## (11-20) Sc2InSe surface (space group R-3m), 7.3 Å slab
r2SCAN+SOC results
work function Φ: 3.33 eV

## GaAlSb2 (space group R3m), neutral Al vacancy (site 2 of 2), 32-atom cell
HSE06 results
theoretical largest spacing between adjacent energy levels near the Fermi level: 0.789 eV
theoretical E_gap (HOMO-LUMO): 0.000 eV

## Ta5Nb3C4 (space group Cm), neutral Nb vacancy (site 1 of 3), 36-atom cell, from the pure elements
PBEsol results
defect formation energy: 5.10 eV

## Sc4P3Te (space group P63/mmc)
PET-OMat-S (machine-learned potential) results
ΔHf: -1.48 eV/atom

## Zr3Ge2SiN8 (space group Imm2), substitutional Nb impurity at the Zr site (6-fold site), substituted fraction x = 1/6
PBEsol results
lattice constant a: 5.888 Å
lattice constant b: 6.130 Å
lattice parameter c: 9.107 Å
average distance from the dopant site to its 6 nearest neighbors: 2.131 Å
relative variation of the volume per atom: -0.837 %

## Rh2Pd7 (space group P-31m), neutral Pd-on-Rh antisite, supercell of 27 atoms, under palladium-rich conditions
PET-OMAD-S (machine-learned potential) results
defect formation energy: 0.10 eV

## Sn4GeSi7 (space group Cm), neutral Sn vacancy (site 4 of 4), 36 atoms per supercell
vdW-DF-cx results
electronic DOS in a window of about ±0.4 eV centered on the Fermi energy: 0.131 states/eV per atom

## (010) Ca2PdCuAl4 surface (space group Amm2), 10.4 Å slab
r²SCAN results
electronic DOS in a window of about ±0.2 eV centered on the Fermi energy: 0.475 states/eV per atom

## MgV4GaC2 (space group P-6m2), neutral C vacancy, 32-atom supercell, elemental reference states
PBEsol results
defect formation energy: 3.13 eV

## Ba2Rh3IrSn4 (space group P-4m2), substitutional Cd impurity at the Sn site (site 2 of 3), substituted fraction x = 1/16
mBEEF results
remark: doubtful: it includes the strain energy of another functional's geometry
substitution energy E_sub: 0.83 eV

## Pb4S3Se (space group Cmmm), neutral Se vacancy, 32-atom supercell, elemental reference states
PET-OMat-S (machine-learned potential) results
defect formation energy: 2.26 eV

## MgSiO3 post-perovskite (space group Cmcm), substitutional Cr impurity at the Si site, substituted fraction x = 1/12
rMS-RPBEl results
remark: doubtful: it includes the strain energy of another functional's geometry
substitution energy E_sub: 2.27 eV